When a tellurium-for-phosphorus substitution in Au2 P1 Sr1 in #119 (1 in 9) is calculated with DFT (r2SCAN), the density of states within about 0.4 eV of the Fermi level is 0.324 states/eV per atom.